Calculated properties

When Cu2SnGeAs4 (space group I-4) is calculated with r²SCAN, the E_f is -0.03 eV atom⁻¹.
In the lab, BeO (bromellite, P63mc) shows a highest zone-centre phonon of 1097 cm⁻¹ (Raman). We ran r²SCAN on zincblende BeO (remark: without LO-TO splitting) and found that its highest optical phonon frequency at Γ is 701 cm-1.
When LuWN₃ (space group P2₁/m) is calculated with rev-vdW-DF2, the hole eff. mass (directional harmonic avg.) is 0.690 m_0.
When Ti₂Mo (space group Fmmm) is calculated with HSE06, the DOS within ~0.2 eV of EF is 1.041 states/eV per atom and the ⟨vF⟩ is 3.091 10⁵ m/s.
When Ga4As3P (space group Amm2) is calculated with r²SCAN, the atomic volume is 23.3 Å³ per atom.
We ran HSE06 on ordered RuAl₀.₇₅In₂.₂₅ (space group P1) (+2.4% biaxial strain in the (001) plane, other dimensions held) and found that its calculated energy gap is 0.36 eV.
We ran HSE06 on MgTi4AlC2 (space group P-6m2) and found that its E_f is -0.71 eV atom⁻¹.
Experimentally, unstrained LiNbO3 (R3c) has a static permittivity of 28 (single crystal, 298 K, component along modulating field). When ferroelectric LiNbO₃ (+3.6% shear strain between [0001] and [1-100]) is calculated with r²SCAN, the static dielectric constant is 33.5.
When AuTaF6 (space group P42/mcm) is calculated with vdW-DF (remark: doubtful), the hole eff. mass (directional harmonic avg.) is 2.352 m_0.
We ran OFR2 on V₃IrPt₂ (space group C2/m) and found that its DOS within ~0.2 eV of EF is 0.723 states/eV per atom.
We ran AM05 on YCo₂Ge₂ (space group I4/mmm) (+3% biaxial strain in the (001) plane) and found that its DOS within ~0.2 eV of EF is 0.950 states/eV per atom, its elastic strain energy is 17.06 meV per atom and its avg. in-plane stress (+ = tension) is 5.581 GPa.
When Ga₂AlBSb₄ (space group P3m1) (-1% biaxial strain in the (0001) plane) is calculated with r²SCAN, the (0001) out-of-plane strain is 0.358 %.
We ran SG4 on ordered Mg₀.₅Zn₀.₅Zr (space group P4/mmm) and found that its atomic volume is 19.4 Å³ per atom.
We ran PBEsol on InGaSTe (space group Pm) (+1% biaxial strain in the (001) plane) (remark: without LO-TO splitting) and found that its highest optical phonon frequency at Γ is 317 cm-1.
We ran PBEsol on VCrIr₃Co₃ (space group P6̄m2) and found that its E_f is -0.23 eV atom⁻¹.
We ran HISS+SOC on HfWS2Te2 (space group P3m1) and found that its DOS within ~0.2 eV of EF is 0.192 states/eV per atom.